Computed values

Cd$_6$SSe$_5$ in Cmmm, no. 65 / MS0 (remark: doubtful: it includes the strain energy of another functional's geometry) / heat of formation: -0.5 eV per atom
In$_4$Co$_2$Sc$_3$ in P$\bar{6}$, no. 174, Fe at the Co position (FeCo) (6-fold site), 1/6 substitution / MACE-MPA-0 (machine-learned potential) / substitutional energy: 0.6 eV
RuTi$_2$ in I4/mmm, no. 139, Mo at the Ti position (MoTi), 1/18 substitution / HSE06 / substitutional energy: 0.3 eV
NaSO4 in P-1, (001) surface, 17.3 Å film / PBEsol / conduction band minimum below the vacuum level: 3.4 eV